First-principles data

crystal & symmetry & case & theory & remark & E(ε) − E(0) [meV/atom] & average in-plane normal stress (+ tensile, − compressive) [GPa] \\
\hline
TaHfZr2Ge4 & Pmmm, no. 47 & -0.5% biaxial strain in the (010) plane & PET-OMAD-S (machine-learned potential) & - & 0.961 & -1.730 \\
Hf7Sr & Pmm2, no. 25 & +2.25% biaxial strain in the (001) plane, other dimensions held & SevenNet-0 (machine-learned potential) & doubtful: it relaxed to a cell whose proportions differ from the given one's by over 8% & 14.01 & 3.877 \\
Mo7CrN8 & P3m1 & +1.2% biaxial strain in the (0001) plane & SevenNet-l3i5 (machine-learned potential) & - & 3.769 & 4.945 \\
Ga5InN6 & Cm, no. 8 & +4.5% biaxial strain in the (001) plane, other dimensions held & PET-OMAD-S (machine-learned potential) & - & 54.10 & 14.48 \\